Computed values

Calculations on ordered SrAgP₀.₅As₀.₅ (P6̄m2) with PBEsol yield an average volume per atom of 23.3 Å3/atom.